Simulation summary

Rh(001) deposited on ZnO(10−10) | r2SCAN+rVV10 | spacing 1.98 Å
Nb(110) on ZrO2(110) (polar orthorhombic hafnia structure) | r2SCAN+rVV10 | spacing 1.51 Å